DFT results

[r2SCAN+rVV10//PBE0-D3(BJ)] gas-phase reaction MoO2Cl → MoOCl + O (remark: not checked against measurements): reaction enthalpy at 298 K = 634.3 kJ/mol
[DFT-r2SCAN] Cu (No. 225), As on Cu's site at the extrinsic stacking fault on (111) (remark: not checked against measurements): segregation energy (on the site nearest the fault plane, negative if bound) = -0.132 eV
[DFT-r2SCAN] Si dangling bond (backed by two O and one Si) with P in place of the Si near the interface of SiO2 on Si0.75Ge0.25(110) strained to Si, a-SiO2 side of interface 1, d = 1.4 Å (remark: one site in one model; not checked against measurements): passivation reaction energy (negative if exothermic) exchanging atoms with black P and Si (Fermi level at mid-gap of Si0.75Ge0.25) = 0.64 eV
[TASK on r2SCAN geometries] InGaZnO4:Al (R3m) at a doping concentration of 4.9×10²⁰ cm⁻³ (4% of Zn replaced), crystalline, separate Ga and Zn layers, periodic dopants (q = 0), undoped r2SCAN cell, w/o SOC (remark: the same calculation in HSE06 missed its lab check): calculated change in the band gap on doping (between the host-like band edges) = -0.006 eV
[ωB97M-V/C-PCM//B3LYP-D4] aqueous cleavage of the Si-O bond of SiF3-OAs(OH)2 (a cluster model of arsenic-doped oxide) by water, +3 explicit H2O, pure H2O, associative (remark: this method missed its lab check; the change with temperature is unreliable): log10 of the Eyring rate per bond in s⁻¹ (80 °C, in pure water) = 7.1, log10 of the Eyring rate per bond in s⁻¹ (160 °C, in pure water) = 6.5
[RPBE//rev-vdW-DF2] N2H4(ad) → NH2NH(ad) + H(ad) on EtCp/Ru(0001) (EtCp precoverage 1.9 × 10¹⁴ cm⁻²), 1.59 nm² of surface per periodic cell (remark: any barrier to entering the layer is left out): energy of the transition state relative to the gas-phase reactant = 1.14 eV
[RPBE ΔSCF on r2SCAN+rVV10 geometries] Mo(110), with half a layer of O in threefold hollows (2×1), surface Mo atom (bonded to H, O and 10 Mo; 1.1 Å below the adsorbate-free surface's top heavy atom) beside reacted GeH4 (split into GeH3 (on Mo) and H (on Mo)), coverage 0.89 per nm² (remark: its lab check passed, but had no case like this; other products may be lower): core-level Mo 3d5/2 binding energy (from the Fermi level, calibrated to one measured line) = 228.06 eV, core-level Mo 3d5/2 binding-energy shift (relative to the substrate's own line) = 0.16 eV
[scalar-relativistic r2SCAN] an isolated pair of neutral In and Cs atoms, lowest electronic state found, spin-unrestricted: net number of unpaired spins (1.6 Å apart) = 2, net number of unpaired spins (1.8 Å apart) = 2, net number of unpaired spins (2 Å apart) = 2, net number of unpaired spins (2.2 Å apart) = 2, net number of unpaired spins (2.4 Å apart) = 2, net number of unpaired spins (2.6 Å apart) = 2
[DFT-r2SCAN] a-InGaZnO4 (cooling rate 270 K/ps), O atom (of a hydroxyl; neighbours Zn at 1.95 Å (which has 4 O), Zn at 2.24 Å (5 O), In at 2.25 Å (6 O); H at 0.967 Å; 0.97 Å from the defect) at interstitial H (charge -1; as a hydroxyl; nearest metals Zn at 2.4 Å, Zn at 2.4 Å, In at 2.5 Å, Ga at 2.6 Å and In at 2.6 Å) (remark: not checked against measurements; a learned potential made the glass; metals trap two of the electrons, and in HSE06 such forms are almost never as stable as charge +1; without the cell's charged background, about 0.2 eV higher per unit of positive charge; with the core hole its sign may differ): initial-state O 1s binding-energy shift (relative to its element's mean in the defect-free film) = 0.49 eV, initial-state O 1s binding-energy shift (relative to the same atom without the defect) = 0.33 eV
[r2SCAN+rVV10] amorphous HfO2 with 6.7 OH per nm², HfCl4 adsorbed on a full inhibitor layer of 3-hexyne (bound by hexyne + H* → C6H11*; 2.5 per nm²), less one molecule per cell,, 1.19 nm² cell (remark: not checked against measurements; one patch of a glass that a learned potential made): molecular adsorption energy (negative if bound) = -1.82 eV
[r2SCAN+rVV10] clean Si(100)-p(2×2) with buckled dimers, band of the rock of CH3 bonded to C (mixed with the rock of CH3 bonded to N; rock of CH2 bonded to C and N; the highest in wavenumber of 4 such; one mode per cell) at the reacting site after the step Hf(NEtMe)4 → Hf(NEtMe)3* + NEtMe*, cell covering 1.2 square nanometres (remark: the product may have lower forms): share of the named motion in the band = 24 %
[r2SCAN+rVV10] amorphous Si3N4 bearing 4.3 NH2 groups and 4.3 NH groups per square nanometer, surface N atom (bonded to H and 2 Si; 3.5 Å below the adsorbate-free surface's top heavy atom) beside reacted MoF6 (split into F5Mo (on N) and F (on Si)), adsorption density 0.86 nm⁻² (remark: one small patch, and a learned potential made the glass; the surface is metastable, as it has a lower form; other products may be lower): bond length N-H = 1.02 Å, bond length N-Si = 1.74 Å
[a collision-limit estimate on r2SCAN-D4//PBE0-D3(BJ)] gas-phase reaction WCl5Br → WCl5 + Br (remark: not checked against measurements; spin-orbit coupling is treated only roughly): log10 of an upper bound on the high-pressure rate constant in s⁻¹ (200 °C) = -2.2, log10 of an upper bound on the high-pressure rate constant in s⁻¹ (300 °C) = 1.2, log10 of an upper bound on the high-pressure rate constant in s⁻¹ (400 °C) = 3.5
[r2SCAN on r2SCAN+rVV10 geometries] bare, unpassivated (100) TiN, surface Ti atom (bonded to 5 N, and to C of the adsorbate; 0.1 Å above the adsorbate-free surface's top heavy atom) beside intact adsorbed Mo(CO)6, adsorption density 0.86 nm⁻²: Bader charge of Ti (ground state) = 1.81 e, Bader charge of Ti (with the core hole, counting its charge) = 1.44 e
[r2SCAN on r2SCAN+rVV10 geometries] amorphous SiO2 bearing 4.1 OH groups per square nanometer, C atom (in C4H11O2Si; bonded to 2 H and 2 C) of the adsorbed product of the step O-Si(nPr)(OMe)2* + H2O → O-Si(nPr)(OH)(OMe)* + MeOH (earlier: Si(nPr)(OMe)3 binds at O-H and loses OMe as MeOH), adsorption density 0.69 nm⁻² (remark: one small patch, and a learned potential made the glass; the surface is metastable, as it has a lower form; the product may have lower forms): Bader charge of C (ground state) = 0.08 e, Bader charge of C (with the core hole, counting its charge) = -1.06 e, adsorbate's gain of Bader electrons with the core hole (which overstates the charge transfer) = 0.05
[harmonic transition-state theory on RPBE//rev-vdW-DF2] dissociation of adsorbed CH3CCH into adsorbed CH3CC and an adsorbed H atom on Si-terminated PtSi(011) (axes b < a < c): log10 of the forward rate constant in s⁻¹ (200 °C) = -3.5, log10 of the forward rate constant in s⁻¹ (300 °C) = -0.3, log10 of the forward rate constant in s⁻¹ (400 °C) = 1.9, log10 of the backward rate constant in s⁻¹ (300 °C, per site at unit coverages) = 0.0, log10 of the reaction probability per collision from the gas (300 °C) = -3.4